DFT results

RbNa2LaBr6 (space group No. 146) / HSE06 / calculated minimum direct energy gap: 5.75 eV / calculated band gap in the presence of spin-orbit coupling: 5.59 eV / calculated spin-orbit-corrected direct band-gap energy: 5.63 eV
RbLiNpSe3 (space group No. 11) / r²SCAN+rVV10 / energy separation to the next valence band of the same spin: 0.02 eV
GdRuO3 (space group No. 62) / r²SCAN / energy separation to the next valence band of the same spin: 0.00 eV
Ga4Bi (space group No. 74) / r²SCAN / shortest Ga–Ga bond length: 2.67 Å / minimum Ga–Bi interatomic distance: 2.87 Å
Li3AmP2 (space group No. 164) / r²SCAN / imaginary dielectric function ε2 (interband only) at 3 eV: 6.5 / imaginary dielectric function ε2 (interband only) at 5 eV: 7.9
SrAt2·2H2O (space group No. 15) / r²SCAN / minimum O–H interatomic distance: 0.98 Å / minimum Sr–O interatomic distance: 2.71 Å / minimum H–At interatomic distance: 2.73 Å
LaMgGe2 (space group No. 62) / r²SCAN / DOS(EF): 0.34 per eV per atom
YZr3 (space group P63/mmc) / r²SCAN / Re(ε) at 633 nm: -4.8 / imaginary permittivity ε″ at 633 nm: 27